First-principles data

Crystal	System	Method	Shortest Cr-N distance (centre to ligand) [Å]	Longest Cr-N distance (centre to ligand) [Å]	Intrinsic atomic orbital charge on the central Cr [e]	Bader charge on the central Cr [e]
gaseous Cr(iPr-fmd)3	iPr-fmd: N,N'-diisopropylformamidinato	PBE0-D3(BJ)	2.043	2.064	1.33	1.78